- bare TiN(100), reaction BuCCH → C6H9* + H* (by C-H scission, on the surface's metal atoms; BuCCH = 1-hexyne), 1.16 nm² cell, gas at 10 Pa: transition-state theory on r2SCAN+rVV10 (remark: this method missed its lab check on sticking probabilities; assumes that the H is carried off) log10(r_net / s⁻¹) per site at 150 °C, competing reactions neglected 0.1, log10(r_net / s⁻¹) per site at 250 °C, competing reactions neglected 0.0, log10(r_net / s⁻¹) per site at 350 °C, competing reactions neglected -0.1, log10(r_net / s⁻¹) per site at 450 °C, competing reactions neglected -0.2
- amorphous Si3N4 with 4.3×10¹⁴ cm⁻² NH2 and 4.3×10¹⁴ cm⁻² NH, reaction N-H* + PCl3 → N-PCl2* + HCl, 1.16 nm² slab cell, gas phase at 10 Pa: transition-state theory on rev-vdW-DF2//r2SCAN+rVV10 (remark: this method missed its lab check on sticking probabilities; its edge-sharing tetrahedra may be unusually reactive; one patch of a glass that a learned potential made; the adsorbed by-product has given its proton to another atom; the adsorbed molecule has a nearly broken bond; the slab has a lower form) log10(r_net / s⁻¹) per site at 150 °C, competing reactions neglected 4.3, log10(r_net / s⁻¹) per site at 250 °C, competing reactions neglected 4.0, log10(r_net / s⁻¹) per site at 350 °C, competing reactions neglected 3.5, log10(r_net / s⁻¹) per site at 450 °C, competing reactions neglected 3.0
- clean Cu(111) surface, reaction HBpin → C6H12BO2* + H* (by C-H scission; HBpin = pinacolborane), 0.88 nm² slab cell, gas phase at 10 Pa: transition-state theory on optB88-vdW//r2SCAN+rVV10 (remark: r2SCAN+rVV10 missed its lab check on sticking probabilities; assumes that the H is carried off; with estimated vibrations) log10(r_net / s⁻¹) per site at 150 °C, competing reactions neglected -9.9, log10(r_net / s⁻¹) per site at 250 °C, competing reactions neglected -7.9, log10(r_net / s⁻¹) per site at 350 °C, competing reactions neglected -6.5, log10(r_net / s⁻¹) per site at 450 °C, competing reactions neglected -5.5
- clean Mo(110) surface, reaction [CHO2]* + Mo(CO)6 → [CHO2]Mo(CO)5* + CO at a full inhibitor layer of HCOOH (bound by HCOOH → CHO2* + ½ H2; 7.2 per nm²), less one molecule per cell,, 1.54 nm² slab cell, gas phase at 10 Pa: transition-state theory on rev-vdW-DF2//r2SCAN+rVV10 (remark: not checked against measurements; with estimated vibrations) log10(r_net / s⁻¹) per site at 150 °C, competing reactions neglected -14.2, log10(r_net / s⁻¹) per site at 250 °C, competing reactions neglected -11.9, log10(r_net / s⁻¹) per site at 350 °C, competing reactions neglected -10.3
- a-Al2O3 slab with 7.2 surface OH per nm², reaction GeH4 → GeH3* + H* (with the H going to the surface's O), 1.11 nm² slab cell, gas phase at 10 Pa: transition-state theory on ωB97M-V//r2SCAN+rVV10 (remark: r2SCAN+rVV10 missed its lab check on sticking probabilities; includes a surface proton's move; one patch of a glass that a learned potential made; the product can fall back, so it assumes a further step that takes 1 s; the slab has a lower form; with estimated vibrations) log10(r_net / s⁻¹) per site at 150 °C, competing reactions neglected -13.9, log10(r_net / s⁻¹) per site at 250 °C, competing reactions neglected -13.2, log10(r_net / s⁻¹) per site at 350 °C, competing reactions neglected -13.0, log10(r_net / s⁻¹) per site at 450 °C, competing reactions neglected -12.7
- clean Ru(0001) surface, reaction Hf(MeCp)2Me(OMe) → Hf(MeCp)2(OMe)* + Me* (Hf(MeCp)2Me(OMe) = methoxo(methyl)bis(methylcyclopentadienyl)hafnium) at a full inhibitor layer of butanethiol (bound by BuSH → C4H9S* + ½ H2; 5.7 per nm²), less one molecule per cell,, 1.57 nm² slab cell, gas phase at 10 Pa: transition-state theory on rev-vdW-DF2//r2SCAN+rVV10 (remark: not checked against measurements; a product has no bond to the surface, and might desorb; from a constrained structure, not a true saddle; the product can fall back, so it assumes a further step that takes 1 s; with estimated vibrations) log10(r_net / s⁻¹) per site at 150 °C, competing reactions neglected -28.7, log10(r_net / s⁻¹) per site at 250 °C, competing reactions neglected -24.1, log10(r_net / s⁻¹) per site at 350 °C, competing reactions neglected -21.5
- methylated amorphous SiO2 (a model of SiOCH), with 2.8 Si-CH3 and 1.4 OH per nm², reaction O-H* + Ru(EtCp)(dmpd) → O-Ru(EtCp)* + Hdmpd (Ru(EtCp)(dmpd) = (2,4-dimethylpentadienyl)(ethylcyclopentadienyl)ruthenium) at a full inhibitor layer of acetic acid (bound by AcOH + OH* → C2H3O2* + H2O; 0.7 per nm²), 1.45 nm² cell, gas at 10 Pa: transition-state theory on HSE06-D3(BJ)//r2SCAN+rVV10 (remark: not checked against measurements; one patch of a glass that a learned potential made; the slab may have a lower form; the top may be a constrained point on the way into the layer; with estimated vibrations) log10(r_net / s⁻¹) per site at 150 °C, competing reactions neglected -14.5, log10(r_net / s⁻¹) per site at 250 °C, competing reactions neglected -11.1, log10(r_net / s⁻¹) per site at 350 °C, competing reactions neglected -9.4
- bare Co(0001), reaction [C2H5O]* + HfCl4 → Cl* + [C2H5O]HfCl3 at a full inhibitor layer of ethanol (bound by EtOH → C2H5O* + ½ H2; 5.4 per nm²), 1.47 nm² cell, gas at 10 Pa: transition-state theory on optB88-vdW//r2SCAN+rVV10 (remark: not checked against measurements; a lower path may exist; from a constrained structure, not a true saddle; the top may be a constrained point on the way into the layer; with estimated vibrations) log10(r_net / s⁻¹) per site at 150 °C, competing reactions neglected -5.0, log10(r_net / s⁻¹) per site at 250 °C, competing reactions neglected -4.0, log10(r_net / s⁻¹) per site at 350 °C, competing reactions neglected -3.2
- clean W(110) surface, reaction Hf(MeCp)2Me(OMe) → Hf(MeCp)2(OMe)* + Me* (Hf(MeCp)2Me(OMe) = methoxo(methyl)bis(methylcyclopentadienyl)hafnium) at a full inhibitor layer of bis(dimethylamino)dimethylsilane (bound by SiMe2(NMe2)2 → SiC4H12N* + C2H6N*; 1.3 per nm²), 1.48 nm² slab cell, gas phase at 10 Pa: transition-state theory on r2SCAN+rVV10 (remark: not checked against measurements; a product has no bond to the surface, and might desorb; an unconfirmed saddle; the inhibitors move aside, over an unknown barrier; the product can fall back, so it assumes a further step that takes 1 s; with estimated vibrations) log10(r_net / s⁻¹) per site at 150 °C, competing reactions neglected -22.5, log10(r_net / s⁻¹) per site at 250 °C, competing reactions neglected -21.5, log10(r_net / s⁻¹) per site at 350 °C, competing reactions neglected -20.8
- a-HfO2 slab with 6.7 surface OH per nm², reaction C11H19O2* + H* → Hthd at a full inhibitor layer of 2,2,6,6-tetramethyl-3,5-heptanedione (enol) (bound by Hthd + OH* → C11H19O2* + H2O; 1.7 per nm²), simulation cell cross-section 1.19 nm²: transition-state theory on r2SCAN+rVV10 (remark: this method missed its lab check on layers' densities and losses; one patch of a glass that a learned potential made) log10(r_net / s⁻¹) per site at 150 °C, competing reactions neglected -4.2, log10(r_net / s⁻¹) per site at 250 °C, competing reactions neglected 0.2, log10(r_net / s⁻¹) per site at 350 °C, competing reactions neglected 2.9, log10(r_net / s⁻¹) per site at 450 °C, competing reactions neglected 4.4
- a-Ta2O5 slab with 4.7 surface OH per nm², reaction O-H* + Ru(tmm)(CO)3 → O-Ru(CO)3(tmm·H)* (Ru(tmm)(CO)3 = tricarbonyl(trimethylenemethane)ruthenium) at a full inhibitor layer of trimethoxy(propyl)silane (bound by Si(nPr)(OMe)3 + H* → SiC5H13O2* + CH4O; 1.6 per nm²), 1.27 nm² slab cell, gas phase at 10 Pa: transition-state theory on ωB97M-V//r2SCAN+rVV10 (remark: not checked against measurements; a higher saddle may lie on the way; an unconfirmed saddle; one patch of a glass that a learned potential made; the product can fall back, so it assumes a further step that takes 1 s; the slab has a lower form; with estimated vibrations) log10(r_net / s⁻¹) per site at 150 °C, competing reactions neglected -9.8, log10(r_net / s⁻¹) per site at 250 °C, competing reactions neglected -8.1, log10(r_net / s⁻¹) per site at 350 °C, competing reactions neglected -8.3
- hydroxylated monoclinic ZrO2 (-111) surface with a bridging OH density of 4.5 nm⁻², reaction [C4H9S]* + Ru(EtCp)2 → EtCp* + [C4H9S]Ru(EtCp) (Ru(EtCp)2 = bis(ethylcyclopentadienyl)ruthenium) at a full inhibitor layer of butanethiol (bound by BuSH + OH* → C4H9S* + H2O; 3.0 per nm²), 1.33 nm² slab cell, gas phase at 10 Pa: transition-state theory on r2SCAN+rVV10 (remark: not checked against measurements; no saddle was found; the products lie above the transition state; with estimated vibrations) log10(r_net / s⁻¹) per site at 150 °C, competing reactions neglected -32.2, log10(r_net / s⁻¹) per site at 250 °C, competing reactions neglected -25.2, log10(r_net / s⁻¹) per site at 350 °C, competing reactions neglected -20.5
- AlN(0001), with NH2 on three in four of the top Al atoms and NH3 on the rest, reaction Ru(acac)2(CO)2 → Ru(acac)2(CO)* + CO (Ru(acac)2(CO)2 = bis(acetylacetonato)dicarbonylruthenium), 1.00 nm² cell, gas at 10 Pa: transition-state theory on optB88-vdW//r2SCAN+rVV10 (remark: r2SCAN+rVV10 missed its lab check on sticking probabilities; crowded by its periodic images; the polar slab has an unscreened field; with estimated vibrations) log10(r_net / s⁻¹) per site at 150 °C, competing reactions neglected -18.1, log10(r_net / s⁻¹) per site at 250 °C, competing reactions neglected -15.4, log10(r_net / s⁻¹) per site at 350 °C, competing reactions neglected -13.6, log10(r_net / s⁻¹) per site at 450 °C, competing reactions neglected -12.3
- a-TiO2 slab with 4.1 surface OH per nm², reaction TiCl4 → TiCl3* + Cl*, 1.46 nm² slab cell, gas phase at 10 Pa: transition-state theory on optB88-vdW//r2SCAN+rVV10 (remark: r2SCAN+rVV10 missed its lab check on sticking probabilities; one patch of a glass that a learned potential made; the adsorbed molecule has a nearly broken bond; the product can fall back, so it assumes a further step that takes 1 s; with estimated vibrations) log10(r_net / s⁻¹) per site at 150 °C, competing reactions neglected -3.2, log10(r_net / s⁻¹) per site at 250 °C, competing reactions neglected -3.5, log10(r_net / s⁻¹) per site at 350 °C, competing reactions neglected -5.0, log10(r_net / s⁻¹) per site at 450 °C, competing reactions neglected -6.2
- amorphous MoO3 with an OH density of 4.1 nm⁻², as a model of native Mo oxide, reaction O-H* + Ru(C6H6)(chd) → O-Ru(chd)(C6H6·H)* (Ru(C6H6)(chd) = (benzene)(1,3-cyclohexadiene)ruthenium), 1.46 nm² slab cell, gas phase at 10 Pa: transition-state theory on optB88-vdW//r2SCAN+rVV10 (remark: r2SCAN+rVV10 missed its lab check on sticking probabilities; a lower path may exist; from a constrained structure, not a true saddle; its electronic state is in doubt; one patch of a glass that a learned potential made; the product can fall back, so it assumes a further step that takes 1 s; with estimated vibrations) log10(r_net / s⁻¹) per site at 150 °C, competing reactions neglected -13.5, log10(r_net / s⁻¹) per site at 250 °C, competing reactions neglected -8.5, log10(r_net / s⁻¹) per site at 350 °C, competing reactions neglected -5.7, log10(r_net / s⁻¹) per site at 450 °C, competing reactions neglected -6.3
- Cu2O(100) with a bridging OH density of 5.6 nm⁻², as a model of the native oxide on Cu, reaction O-H* + HfCp2Me2 → O-Hf(C5H5)2Me* + CH4 (HfCp2Me2 = bis(cyclopentadienyl)dimethylhafnium), 1.43 nm² slab cell, gas phase at 10 Pa: transition-state theory on optB88-vdW//r2SCAN+rVV10 (remark: r2SCAN+rVV10 missed its lab check on sticking probabilities) log10(r_net / s⁻¹) per site at 150 °C, competing reactions neglected 3.3, log10(r_net / s⁻¹) per site at 250 °C, competing reactions neglected 2.2, log10(r_net / s⁻¹) per site at 350 °C, competing reactions neglected 1.5, log10(r_net / s⁻¹) per site at 450 °C, competing reactions neglected 1.0
- amorphous Si2N2O surface model with NH2, OH and NH groups at respective areal densities of 1.7, 3.4 and 3.4 nm⁻², reaction N-H* + Si2H6 → N-SiH2(SiH3)* + H2, 1.18 nm² slab cell, gas phase at 10 Pa: transition-state theory on ωB97M-V//r2SCAN+rVV10 (remark: r2SCAN+rVV10 missed its lab check on sticking probabilities; its edge-sharing tetrahedra may be unusually reactive; one patch of a glass that a learned potential made; the slab has a lower form; with estimated vibrations) log10(r_net / s⁻¹) per site at 150 °C, competing reactions neglected -14.3, log10(r_net / s⁻¹) per site at 250 °C, competing reactions neglected -11.7, log10(r_net / s⁻¹) per site at 350 °C, competing reactions neglected -9.9, log10(r_net / s⁻¹) per site at 450 °C, competing reactions neglected -8.5
- bare Pt(111), reaction Hf(NMe2)4 → C8H23HfN4* + H* (by C-H scission; Hf(NMe2)4 = tetrakis(dimethylamido)hafnium) at a full inhibitor layer of (dimethylamino)trimethylsilane (bound by SiMe3(NMe2) → SiC5H14N* + ½ H2; 1.8 per nm²), less one molecule per cell,, 1.67 nm² cell, gas at 10 Pa: transition-state theory on r2SCAN+rVV10 (remark: not checked against measurements; assumes that the H is carried off; with estimated vibrations) log10(r_net / s⁻¹) per site at 150 °C, competing reactions neglected 3.6, log10(r_net / s⁻¹) per site at 250 °C, competing reactions neglected 4.1, log10(r_net / s⁻¹) per site at 350 °C, competing reactions neglected 4.0